First-principles data

compound  symmetry  method  remark  result  experiment
Ca16NdCu31O64  P-1  r²SCAN+U  4f moments left out  net magnetic moment μ 0.00 μ_B/atom  -
Sc3Al  P6_3/mmc  r2SCAN  -  net magnetic moment μ 0.41 μ_B/atom  -
Ba6Ca6Mg(CO3)13  R3  r2SCAN  -  calculated density 3.71 g/cm3; decomposition energy (negative if stable) 2 meV per atom; cohesive energy per atom 6.06 eV atom⁻¹  Ba6Ca6Mg(CO3)13 (benstonite, R-3): density 3.596 g/cm³
Sn2(BF4)F3  Pnma  r²SCAN+rVV10  -  self-trapping energy of the hole polaron 1.23 eV; energy of the self-trapped hole level above the valence band maximum 3.08 eV  -
SiSbH(0001) surface  P-3m1  r²SCAN+D4  -  valence band maximum below the vacuum level 5.57 eV  -
BaIr8Ga6Bi2  P4/mmm  r2SCAN  -  net magnetic moment μ 0.00 μ_B/atom  -
Bi6TiO14  R32  r2SCAN  -  V/N 14.9 Å³ per atom  -
Ru4AlSi3  P4/mmm  r2SCAN  -  V/N 12.5 Å³ per atom  -
Ag3Sn5P6(211) surface  I-43m  r2SCAN  perhaps lowered by a distortion  surface energy 0.75 J m-2  -
MgHfAs2  Fd-3m  r2SCAN  -  net magnetic moment μ 0.00 μ_B/atom  -
BaAc2Al2TiO9  P3m1  DD-r²SCANH with spin-orbit coupling  -  theoretical electronic band gap 5.20 eV  -
Cu2Ti2O5  P-1  r2SCAN  -  E_f -2.29 eV atom⁻¹  -
NaNbTe2  P6_3/mmc  r2SCAN  -  theoretical E_g (direct) 0.95 eV; theoretical electronic band gap E_g with SOC included 0.61 eV  -
Ti5O(AsO4)6  R-3  HSE06  -  V/N 16.1 Å³ per atom  -
Mo3Te4(10-11) surface  R-3  r²SCAN+rVV10  -  surface energy 0.44 J m-2  -
Mn4O4(HF)2(H5O2)(OH)4F5  P-1  r²SCAN+rVV10  -  compression modulus 47 GPa  -